crystal & case & method & remark & result \\
\hline
amorphous In-Zn oxide (In:Zn = 5:1) & O atom (bonded to 4 In; 3.84 Å from the defect) at interstitial H (charge -1; as H on metal; nearest metals In at 1.8 Å, In at 1.9 Å, In at 2.1 Å, Zn at 3.1 Å and In at 3.4 Å) & LAK on r²SCAN geometries & such values missed their lab check; a learned potential made the glass; the structure isn't a minimum in HSE06; usually not the lowest form at this charge & ¹⁷O quadrupolar coupling constant C_Q 3.17 MHz \\
amorphous In-Ga-Zn oxide (In:Ga:Zn = 1:3:2) & O atom (bonded to 2 Ga and 1 Zn; 2.76 Å from the defect) (the lower in coupling of 2 such) at an O vacancy (charge 0; the missing O was bonded to 1 In and 2 Ga; nearest metals Ga at 1.6 Å, Ga at 1.8 Å, In at 2.5 Å, Ga at 3.0 Å and Zn at 3.2 Å) & LAK on r²SCAN geometries & such values missed their lab check; a learned potential made the glass & ¹⁷O quadrupolar coupling constant C_Q 4.18 MHz \\
amorphous In2O3 & O atom (bonded to 4 In; 3.43 Å from the defect) at an O vacancy holding one H (charge +1; as H on metal; the missing O was bonded to 4 In; nearest metals In at 2.1 Å, In at 2.1 Å, In at 2.4 Å, In at 2.5 Å and In at 3.5 Å) & HSE06 on r²SCAN geometries & such values missed their lab check; a learned potential made the glass & ¹⁷O quadrupolar coupling constant C_Q 1.26 MHz \\
non-crystalline In–Ga–Zn oxide with [In]:[Ga]:[Zn] = 2:1:3 & O atom (bonded to 1 In, 1 Ga and 2 Zn; 3.22 Å from the defect) at an O vacancy (charge 0; the missing O was bonded to 2 In and 1 Zn; nearest metals Zn at 1.3 Å, In at 2.1 Å, In at 2.2 Å, Ga at 2.9 Å and Ga at 3.0 Å) & LAK on r²SCAN geometries & such values missed their lab check; a learned potential made the glass & ¹⁷O quadrupolar coupling constant C_Q 2.07 MHz \\
amorphous In-Zn oxide (In:Zn = 1:1) & O atom (bonded to 2 In and 2 Zn; 3.38 Å from the defect) at interstitial H (charge -1; as H on metal; nearest metals Zn at 1.7 Å, Zn at 1.8 Å, Zn at 2.8 Å, Zn at 3.1 Å and In at 3.5 Å) & LAK on r²SCAN geometries & such values missed their lab check; a learned potential made the glass; usually not the lowest form at this charge & ¹⁷O quadrupolar coupling constant C_Q 1.97 MHz \\
amorphous InGaO_x (In/Ga = 1/5) & O atom (bonded to 3 Ga at 1.84 to 1.90 Å), defect-free, melt-quenched sample 6 & LAK on r²SCAN geometries & such values missed their lab check; a learned potential made the glass & ¹⁷O quadrupolar coupling constant C_Q 5.52 MHz \\
amorphous In-Ga-Zn oxide (In:Ga:Zn = 3:1:1) & O atom (bonded to 2 In and 2 Zn; 2.97 Å from the defect) at an O vacancy (charge +2; the missing O was bonded to 3 In; nearest metals In at 2.4 Å, In at 2.5 Å, In at 3.0 Å, Zn at 3.1 Å and In at 3.2 Å) & LAK on r²SCAN geometries & such values missed their lab check; a learned potential made the glass & ¹⁷O quadrupolar coupling constant C_Q 2.59 MHz \\
amorphous In-Zn oxide (In:Zn = 1:2) & O atom (bonded to 3 In and 1 Zn; to 2 In and 1 Zn without the defect; 2.81 Å from the defect) at an O vacancy (charge +2; the missing O was bonded to 2 In and 1 Zn; nearest metals In at 2.1 Å, Zn at 2.2 Å, In at 2.3 Å, Zn at 2.6 Å and Zn at 3.2 Å) & HSE06 on r²SCAN geometries & such values missed their lab check; a learned potential made the glass & ¹⁷O quadrupolar coupling constant C_Q -2.76 MHz \\
amorphous InGaO_x (In/Ga = 3/1) & O atom (bonded to 3 In and 1 Ga at 2.04 to 2.18 Å), defect-free, melt-quenched sample 7 & LAK on r²SCAN geometries & such values missed their lab check; a learned potential made the glass & ¹⁷O quadrupolar coupling constant C_Q 1.07 MHz \\
amorphous In-Ga-Zn oxide (In:Ga:Zn = 3:2:1) & O atom (bonded to 2 In, 1 Ga and 1 Zn; 2.79 Å from the defect) at interstitial H (charge -1; as H on metal; nearest metals Zn at 1.8 Å, In at 1.8 Å, In at 2.7 Å, Zn at 3.3 Å and Zn at 3.3 Å) & LAK on r²SCAN geometries & such values missed their lab check; a learned potential made the glass; usually not the lowest form at this charge & ¹⁷O quadrupolar coupling constant C_Q 1.42 MHz \\
amorphous GaZnO_x (Ga/Zn = 2/1) & O atom (bonded to 2 Ga and 1 Zn; 3.22 Å from the defect) at an O vacancy holding one H (charge +1; as H on metal; the missing O was bonded to 2 Ga and 1 Zn; nearest metals Ga at 1.8 Å, Zn at 2.1 Å, Ga at 2.7 Å, Ga at 3.6 Å and Ga at 3.6 Å) & r2SCAN & such values missed their lab check; a learned potential made the glass & ¹⁷O quadrupolar coupling constant C_Q 4.22 MHz; electric-field-gradient (EFG) asymmetry η 0.71 \\
amorphous In-Ga-Zn oxide (In:Ga:Zn = 2:3:1) & O atom (bonded to 1 In, 2 Ga and 1 Zn at 1.94 to 2.30 Å), defect-free, quenched sample 6 & LAK on r²SCAN geometries & such values missed their lab check; a learned potential made the glass & ¹⁷O quadrupolar coupling constant C_Q 2.51 MHz \\
amorphous GaZnO_x (Ga/Zn = 5/1) & O atom (bonded to 2 Ga and 1 Zn; 3.04 Å from the defect) at an O vacancy holding two H (charge +2; as one H on metal and a hydroxyl; the missing O was bonded to 3 Ga; nearest metals Ga at 1.8 Å, Ga at 2.0 Å, Ga at 2.2 Å, Ga at 3.1 Å and Zn at 3.6 Å) & r2SCAN & such values missed their lab check; a learned potential made the glass & ¹⁷O quadrupolar coupling constant C_Q 6.06 MHz; electric-field-gradient (EFG) asymmetry η 0.09 \\
amorphous In-Ga-Zn oxide (In:Ga:Zn = 1:2:1) & O atom (bonded to 3 In and 1 Ga; to 2 In and 1 Ga without the defect; 3.14 Å from the defect) at an O vacancy holding one H (charge +1; as H on metal; the missing O was bonded to 2 In, 1 Ga and 1 Zn; nearest metals Zn at 2.0 Å, In at 2.2 Å, In at 2.3 Å, Ga at 2.5 Å and In at 3.3 Å) & r2SCAN & such values missed their lab check; a learned potential made the glass; the sign means little, as η is near 1 & ¹⁷O quadrupolar coupling constant C_Q -2.44 MHz; electric-field-gradient (EFG) asymmetry η 0.96 \\
amorphous InZnO_x (In/Zn = 2/1) & O atom (bonded to 4 In; 3.26 Å from the defect) at interstitial H (charge -1; as H on metal; nearest metals In at 1.8 Å, In at 1.9 Å, Zn at 2.6 Å, In at 3.2 Å and Zn at 3.5 Å) & LAK on r²SCAN geometries & such values missed their lab check; a learned potential made the glass; usually not the lowest form at this charge & ¹⁷O quadrupolar coupling constant C_Q 1.48 MHz \\
amorphous GaZnO_x (Ga/Zn = 1/2) & O atom (bonded to 4 Zn; 3.48 Å from the defect) at an O vacancy (charge +2; the missing O was bonded to 1 Ga and 3 Zn; nearest metals Ga at 2.1 Å, Zn at 2.3 Å, Zn at 2.4 Å, Zn at 2.5 Å and Zn at 3.2 Å) & LAK on r²SCAN geometries & such values missed their lab check; a learned potential made the glass & ¹⁷O quadrupolar coupling constant C_Q 3.92 MHz \\